Simulation summary

In3GaBi4 (space group Cm) by DFT-PBE → average volume per atom 38.5 Å3/atom
Ti3Ta5C4 (space group P3m1) by DFT-PBE → average volume per atom 13.5 Å3/atom